First-principles data

Fe3Co2Ni (Cmmm) by PET-OMat-S (machine-learned potential) => lowest optical phonon at the zone centre (negative if imaginary) 106.8 cm⁻¹
W3Pd3SiGe2 (P-6) by DFT (LDA) => volume 14 Å³ per atom